r2SCAN+rVV10 and r2SCAN predicts that Cu6TaNbTe8 (space group P-4m2) (remark: signs depend on the cell's orientation) has a piezoelectric matrix element d15 (strain-charge form) of -3.8 pC/N and a piezoelectric matrix element d31 (strain-charge form) of -1.9 pC/N.
DFT (r2SCAN) gives AgCu2AsS4 (space group I-42m) (remark: signs depend on the cell's orientation) a piezoelectric matrix element d14 (strain-charge form) of -7.2 pC/N and a piezoelectric matrix element d36 (strain-charge form) of -2.2 pC/N.